crystalline Zr3WN4/a-ZrO2 interface | r2SCAN with HSE06 band edges (remark: a learned potential made the glass; doubtful) | Schottky barrier to the valence band: 4.268 eV
AlGaN2 (10-10)/CaMg2 interface | DFT-r2SCAN | specific interfacial energy: 0.22 J m⁻²
Nb2AlC (0001)/Ca (111) junction | r2SCAN+rVV10 | work of separation: 2.43 J m⁻² | shortest interfacial contact distance: 3.07 Å | ΔΦ (Nb2AlC relative to Ca): 1.84 eV
Pd2B (010)/OsSi (100) junction | r2SCAN+rVV10 | shortest interfacial contact distance: 2.03 Å | interfacial dipole: -0.32 eV
AlGaN2 (10-10)/Zn interface | DFT-r2SCAN | specific interfacial energy: 1.47 J m⁻²
trigonal La2O3 (0001) grown on Tl2O (0001) | r2SCAN+rVV10 with HSE06 band edges | valence band offset ΔEv (positive if lower in Tl2O): -1.03 eV | conduction band offset ΔEc (positive if lower in Tl2O): 3.29 eV
TiGe2 on O-terminated diamond(111) | DFT-r2SCAN | specific interfacial energy: -2.74 J m⁻²
β-Al0.25In0.5Ga1.25O3/β-Ga2O3 heterostructure on a (−201) β-In0.25Ga1.75O3 substrate | a dielectric-dependent hybrid with spin–orbit coupling (remark: this method failed a lab check: barrier for holes) | valence band offset ΔEv (positive if lower in β-Ga2O3): 0.256 eV
a-SiO2/largely crystalline HfO2 with a mixed BaO_x–PbO_x layer (75% Ba, 25% Pb) | r2SCAN with HSE06's opening (remark: a learned potential made the glass) | calculated band gap of the slab: 4.213 eV
Mg3Nb6O11 (01-12)/Cu2HgSiTe4 (001) junction | r2SCAN+rVV10 | work of separation: 1.20 J m⁻² | shortest interfacial contact distance: 1.98 Å | interfacial dipole: -0.91 eV
Mg2La on InGaP2(001) | r2SCAN with HSE06 band edges (remark: this method failed its lab check) | Schottky barrier to the conduction band: 0.45 eV | Schottky barrier to the valence band: 1.28 eV
Ta2Si (112)/Ca2Ge (100) junction | r2SCAN+rVV10 | shortest interfacial contact distance: 2.63 Å | interfacial dipole: 1.68 eV